Simulation summary

According to hybrid DFT (HSE06), SrSnN₂ (strontium tin nitride) (I4̄2d, #122) (remark: without LO-TO splitting) has an ω_max(Γ) of 696 cm⁻¹.
According to DFT-PBEsol, Rb₂ZnGeSe₄ (I4̄2m, #121) ((100) plane strained biaxially by -3%) (remark: without LO-TO splitting) has an ω_max(Γ) of 284 cm⁻¹.
At the CHGNet 0.3.0 (machine-learned potential) level, Zr₂Se (zirconium selenide) (P6₃/mmc, #194) (remark: without LO-TO splitting) shows an ω_max(Γ) of 210 cm⁻¹.
According to DFT-PBEsol, Mo₂RhAg intermetallic (Pmmm, #47) (using the Mo₂RhNi cell parameters) (remark: without LO-TO splitting) has an ω_max(Γ) of 278 cm⁻¹.